trigonal tungsten dioxide (WO2) (No. 154), under 9 GPa pressure by PBE => density of states within about 0.2 eV of the Fermi level 0.277 states/eV per atom
tetragonal Al2O2Te (No. 139) by PBE => density of states within about 0.2 eV of the Fermi level 0.336 states/eV per atom
orthorhombic titanium chromium nitride (TiCrN2) (No. 25), same cell size and shape as TiWN2 by PBEsol => density of states within about 0.2 eV of the Fermi level 0.225 states/eV per atom, mean Fermi velocity 2.003 10⁵ m/s
tetragonal scandium ruthenium aluminum oxide (Sc2RuAlO6) (No. 87) by PBE => density of states within about 0.2 eV of the Fermi level 0.434 states/eV per atom, spin polarisation near the Fermi level -95.42 %, largest spin moment on one atom 0.537 μB